First-principles data

Q: What does r2SCAN give for the Ru_i defect in sinoite (disilicon dinitride oxide) (at the lowest point of the migration energy curve) (remark: a rival form or path lies close; the supercell may bias an open shell's anisotropy; not checked against measurements)?
A: The lowest principal value of the elastic dipole (positive if it expands the crystal) (charge +1, Fermi level at the valence band top) is -1.0 eV, the middle principal value of the elastic dipole (positive if it expands the crystal) (charge +1, Fermi level at the valence band top) is -0.7 eV and the highest principal value of the elastic dipole (positive if it expands the crystal) (charge +1, Fermi level at the valence band top) is 1.1 eV.

Q: What does DD-r²SCAN give for the N_i defect in BN (boron nitride) [F-43m] (most stable configuration of each charge state) (remark: not checked against measurements)?
A: The lowest principal value of the elastic dipole (positive if it expands the crystal) (charge 0) is 11.4 eV, the middle principal value of the elastic dipole (positive if it expands the crystal) (charge 0) is 23.6 eV and the highest principal value of the elastic dipole (positive if it expands the crystal) (charge 0) is 45.9 eV.

Q: What does r2SCAN give for the O_i defect in c-indium oxide (most stable configuration of each charge state) (remark: not checked against measurements)?
A: The lowest principal value of the elastic dipole (positive if it expands the crystal) (charge 0) is 5.6 eV, the middle principal value of the elastic dipole (positive if it expands the crystal) (charge 0) is 7.6 eV and the highest principal value of the elastic dipole (positive if it expands the crystal) (charge 0) is 12.1 eV.

Q: What does HSE06 give for the (Mg_Hf + C_O) complex in ferroelectric orthorhombic hafnium oxide (most stable configuration of each charge state) (remark: not checked against measurements)?
A: The lowest principal value of the elastic dipole (positive if it expands the crystal) (charge +4, Fermi level at the valence band top) is -2.3 eV, the middle principal value of the elastic dipole (positive if it expands the crystal) (charge +4, Fermi level at the valence band top) is 9.1 eV and the highest principal value of the elastic dipole (positive if it expands the crystal) (charge +4, Fermi level at the valence band top) is 21.4 eV.

Task: estimate the HSE06 result for the Hg_Ga defect in monoclinic gallium oxide (most stable configuration of each charge state) (remark: not checked against measurements).
Answer: lowest principal value of the elastic dipole (positive if it expands the crystal) (charge -1, Fermi level at the valence band top) 13.8 eV, middle principal value of the elastic dipole (positive if it expands the crystal) (charge -1, Fermi level at the valence band top) 14.9 eV and highest principal value of the elastic dipole (positive if it expands the crystal) (charge -1, Fermi level at the valence band top) 18.6 eV

Task: estimate the HSE06 result for Ge on Si's site next to a vacancy of Si in diamond cubic Si [Fd-3m] (in its lowest form at each charge) (remark: the spin is unsure).
Answer: lowest principal value of the elastic dipole (positive if it expands the crystal) (charge 0) -19.5 eV, middle principal value of the elastic dipole (positive if it expands the crystal) (charge 0) -19.1 eV and highest principal value of the elastic dipole (positive if it expands the crystal) (charge 0) 1.2 eV

Q: What does DD-r²SCAN give for the Al_C defect in diamond (carbon) (most stable configuration of each charge state)?
A: The lowest principal value of the elastic dipole (positive if it expands the crystal) (charge 0) is 23.9 eV, the middle principal value of the elastic dipole (positive if it expands the crystal) (charge 0) is 32.6 eV and the highest principal value of the elastic dipole (positive if it expands the crystal) (charge 0) is 32.6 eV.

Q: What does HSE06 give for the Na_i defect in zircon-type hafnium silicate (at the lowest point of the migration energy curve) (remark: not checked against measurements)?
A: The lowest principal value of the elastic dipole (positive if it expands the crystal) (charge +1, Fermi level at the valence band top) is 3.5 eV, the middle principal value of the elastic dipole (positive if it expands the crystal) (charge +1, Fermi level at the valence band top) is 10.8 eV and the highest principal value of the elastic dipole (positive if it expands the crystal) (charge +1, Fermi level at the valence band top) is 17.3 eV.

Task: estimate the PBEsol result for the Ca_i defect in HfZrO4 (HZO) [Pc] (ordered alloy, lowest-energy configuration along the migration path) (remark: depends on the cell's size; a rival form or path lies close; not checked against measurements).
Answer: lowest principal value of the elastic dipole (positive if it expands the crystal) (charge +2, Fermi level at the valence band top) 21.1 eV, middle principal value of the elastic dipole (positive if it expands the crystal) (charge +2, Fermi level at the valence band top) 25.4 eV and highest principal value of the elastic dipole (positive if it expands the crystal) (charge +2, Fermi level at the valence band top) 28.2 eV

Task: estimate the HSE06 result for the Ta_Al defect in wurtzite aluminum nitride (most stable configuration of each charge state) (remark: not checked against measurements).
Answer: lowest principal value of the elastic dipole (positive if it expands the crystal) (charge +2, Fermi level at the valence band top) 3.7 eV, middle principal value of the elastic dipole (positive if it expands the crystal) (charge +2, Fermi level at the valence band top) 3.7 eV and highest principal value of the elastic dipole (positive if it expands the crystal) (charge +2, Fermi level at the valence band top) 16.4 eV

Task: estimate the r2SCAN result for C on N's site next to interstitial O in β-Si3N4 [P63/m] (in its lowest form at each charge) (remark: not checked against measurements).
Answer: lowest principal value of the elastic dipole (positive if it expands the crystal) (charge -1, Fermi level at the valence band top) -0.2 eV, middle principal value of the elastic dipole (positive if it expands the crystal) (charge -1, Fermi level at the valence band top) 6.8 eV and highest principal value of the elastic dipole (positive if it expands the crystal) (charge -1, Fermi level at the valence band top) 13.9 eV

Q: What does HSE06 give for the (V_C + B_C) complex in 4H-silicon carbide [P6_3mc] (most stable configuration of each charge state) (remark: not checked against measurements)?
A: The lowest principal value of the elastic dipole (positive if it expands the crystal) (charge +1, Fermi level at the valence band top) is 4.0 eV, the middle principal value of the elastic dipole (positive if it expands the crystal) (charge +1, Fermi level at the valence band top) is 5.3 eV and the highest principal value of the elastic dipole (positive if it expands the crystal) (charge +1, Fermi level at the valence band top) is 8.6 eV.

Q: What does DD-r²SCAN give for the (V_Al + N_O) complex in theta-alumina (most stable configuration of each charge state) (remark: the supercell may bias an open shell's anisotropy; not checked against measurements)?
A: The lowest principal value of the elastic dipole (positive if it expands the crystal) (charge -2, Fermi level at the valence band top) is -14.8 eV, the middle principal value of the elastic dipole (positive if it expands the crystal) (charge -2, Fermi level at the valence band top) is 3.1 eV and the highest principal value of the elastic dipole (positive if it expands the crystal) (charge -2, Fermi level at the valence band top) is 9.0 eV.

Task: estimate the HSE06 result for the (O_i + C_Si) complex in alpha-quartz silica [P3_221] (most stable configuration of each charge state) (remark: not checked against measurements).
Answer: lowest principal value of the elastic dipole (positive if it expands the crystal) (charge 0) -9.7 eV, middle principal value of the elastic dipole (positive if it expands the crystal) (charge 0) -5.5 eV and highest principal value of the elastic dipole (positive if it expands the crystal) (charge 0) 9.7 eV

Task: estimate the RPBE result for Al on Si's site in C54 TiSi2 [Fddd] (remark: not checked against measurements).
Answer: lowest principal value of the elastic dipole (positive if it expands the crystal) 2.0 eV, middle principal value of the elastic dipole (positive if it expands the crystal) 3.2 eV and highest principal value of the elastic dipole (positive if it expands the crystal) 4.8 eV

Q: What does r2SCAN give for the (F_N + B_Ga) complex in wurtzite gallium nitride (most stable configuration of each charge state) (remark: not checked against measurements)?
A: The lowest principal value of the elastic dipole (positive if it expands the crystal) (charge +2, Fermi level at the valence band top) is -13.2 eV, the middle principal value of the elastic dipole (positive if it expands the crystal) (charge +2, Fermi level at the valence band top) is -6.2 eV and the highest principal value of the elastic dipole (positive if it expands the crystal) (charge +2, Fermi level at the valence band top) is 5.8 eV.

Q: What does r2SCAN give for the Hf_Ga defect in InGaZnO4 (IGZO) [P2/m] (cation-ordered cell, minimum-energy defect configuration for every charge state) (remark: not checked against measurements)?
A: The lowest principal value of the elastic dipole (positive if it expands the crystal) (charge +1, Fermi level at the valence band top) is 8.3 eV, the middle principal value of the elastic dipole (positive if it expands the crystal) (charge +1, Fermi level at the valence band top) is 8.3 eV and the highest principal value of the elastic dipole (positive if it expands the crystal) (charge +1, Fermi level at the valence band top) is 16.4 eV.

Task: estimate the PBEsol result for Mo on Ru's site next to a vacancy of Ru in hcp Ru [P63/mmc] (in the lowest form on its migration path) (remark: a rival form or path lies close; this method missed its lab check).
Answer: lowest principal value of the elastic dipole (positive if it expands the crystal) -6.7 eV, middle principal value of the elastic dipole (positive if it expands the crystal) -5.1 eV and highest principal value of the elastic dipole (positive if it expands the crystal) -3.6 eV

Task: estimate the HSE06 result for the (O_i + H_i) complex in hexagonal lanthanum oxide (most stable configuration of each charge state) (remark: not checked against measurements).
Answer: lowest principal value of the elastic dipole (positive if it expands the crystal) (charge -1, Fermi level at the valence band top) 11.7 eV, middle principal value of the elastic dipole (positive if it expands the crystal) (charge -1, Fermi level at the valence band top) 15.6 eV and highest principal value of the elastic dipole (positive if it expands the crystal) (charge -1, Fermi level at the valence band top) 27.1 eV

Task: estimate the PBEsol result for the Hf_i defect in zincite (zinc oxide) (at the lowest point of the migration energy curve) (remark: not checked against measurements).
Answer: lowest principal value of the elastic dipole (positive if it expands the crystal) (charge +4, Fermi level at the valence band top) 21.9 eV, middle principal value of the elastic dipole (positive if it expands the crystal) (charge +4, Fermi level at the valence band top) 30.8 eV and highest principal value of the elastic dipole (positive if it expands the crystal) (charge +4, Fermi level at the valence band top) 32.9 eV